Simulation summary

[r2SCAN meta-GGA] lanthanum cobalt rhodium arsenide LaCoRhAs₂ in P4/nmm: R at λ = 450 nm = 41 %, R at λ = 550 nm = 45 %, R at λ = 633 nm = 51 %, R at λ = 650 nm = 52 %
[r2SCAN+rVV10] NbSe₂ (niobium(IV) selenide) in P6₃/mmc: Nb 4d projected DOS at the Fermi level (states/eV per Nb atom) = 1.07, Se 4p projected DOS at the Fermi level (states/eV per Se atom) = 0.18